{"formula": "ZnInGaO4", "sg": "R3m", "case": "W on Ga's site, ordered model, charge +3, no free-carrier scattering, 1e20 defects/cm³", "xc": "HSE06 (partly with r²SCAN force constants) + T-matrix and Boltzmann transport", "remark": "the same calculation in r2SCAN missed its lab check on dopants that give free carriers; the defect's scattering is probably a little low; the real, disordered material conducts heat much less well", "mode-averaged phonon-defect scattering rate at ν = 2 THz [ns⁻¹]": 26}